First-principles data

## the gas-phase dissociation AlMe(nBu) → Al(nBu) + CH3
PBE0-D3(BJ)//ωB97X-D3(BJ) results
remark: not checked against measurements
bond dissociation energy at 0 K: 2.04 eV

## OH- and NH-terminated β-Si₃N₄(0001) (6.0 OH/nm², 6.0 NH/nm²), reaction O-H* + Mo(NtBu)2(NMe2)2 → O-Mo(NtBu)2(NMe2)* + HNMe2 (Mo(NtBu)2(NMe2)2 = bis(tert-butylimido)bis(dimethylamido)molybdenum), 1.50 nm² cell
r2SCAN+rVV10 results
remark: this method missed its lab check on barriers; a lower path may exist; the saddle may be that of another motion; the slab has a lower form
activation barrier (from the adsorbed state): 0.07 eV
transition-state energy (relative to the separated reactants): -1.04 eV

## zinc-blende GaP (space group #216), Si_{Ga}-Hᵢ pair, in its lowest form at each charge
HSE06 results
remark: not checked against measurements
lowest principal value of the elastic dipole (positive if it expands the crystal) (charge 0): -2.9 eV
middle principal value of the elastic dipole (positive if it expands the crystal) (charge 0): -0.5 eV
highest principal value of the elastic dipole (positive if it expands the crystal) (charge 0): -0.5 eV

## Ga_Si defect in the first atomic layer of Si-terminated t-MoSi₂(112)
rev-vdW-DF2 results
height of Ga above the clean surface's top atoms: 0.17 Å
displacement of Ga from the lattice site: 0.22 Å
distance from Ga to the nearest Mo: 2.58 Å
distance from Ga to the nearest Si: 2.62 Å
Bader charge of Ga: 0.21 e
largest displacement of a host atom: 0.06 Å

## amorphous In-Ga-Zn oxide (In:Ga:Zn = 2:1:3), Zn atom (bonded to 4 O; 2.51 Å from the defect) at interstitial H (charge -1; as a hydroxyl; nearest metals Zn at 2.5 Å, Zn at 2.6 Å, In at 2.7 Å, In at 2.9 Å and Zn at 2.9 Å)
r²SCAN results
remark: not checked against measurements; a learned potential made the glass; it may ionize in a larger cell; metals trap two of the electrons, and in HSE06 such forms are almost never as stable as charge +1; without the cell's charged background, about 0.2 eV higher per unit of positive charge; with the core hole its sign may differ
initial-state Zn 1s binding-energy shift (relative to its element's mean in the defect-free film): 0.42 eV
initial-state Zn 1s binding-energy shift (relative to the same atom without the defect): 0.12 eV

## OH-terminated m-HfO₂(1̄11) (terminal OH: 2.3 nm⁻², bridging OH: 2.3 nm⁻²), C atom (bonded to 3 H and C; one of 2 alike) of intact adsorbed acetone, coverage 0.76 per nm²
PBEsol ΔSCF on r2SCAN+rVV10 geometries results
remark: not checked against measurements; a bond of the surface opens
core-level C 1s binding-energy shift (relative to C bonded to 3 H and C in gaseous acetone): -1.21 eV

## the gas-phase dissociative electron attachment e⁻ + NHBr → NH + Br⁻
CCSD(T)//ωB97X-D3(BJ) results
remark: not checked against measurements
thermochemical threshold energy at 0 K: -1.17 eV

## In-Ga-Zn oxide (amorphous, 1:2:1 metal atomic ratio), O atom (neighbours Ga at 1.86 Å (which has 5 O), Zn at 1.91 Å (4 O), In at 2.06 Å (5 O); 2.53 Å from the defect) at an O vacancy (charge +2; the missing O was bonded to 1 In and 2 Ga; nearest metals In at 1.8 Å, Ga at 1.9 Å, Ga at 2.2 Å, Ga at 3.5 Å and Zn at 3.7 Å), 1 eV broadening, energy scale calibrated to ZnO's measured peak
r2SCAN with half a core hole results
remark: not checked against measurements; a learned potential made the glass; includes a lasting rearrangement of the glass
peak cross-section of the O K-edge absorption (1st of 6 peaks): 0.83 Mb
peak cross-section of the O K-edge absorption (2nd of 6 peaks): 0.80 Mb
peak cross-section of the O K-edge absorption (3rd of 6 peaks): 0.82 Mb
peak cross-section of the O K-edge absorption (4th of 6 peaks): 0.89 Mb
peak cross-section of the O K-edge absorption (5th of 6 peaks): 0.72 Mb
peak cross-section of the O K-edge absorption (6th of 6 peaks): 0.41 Mb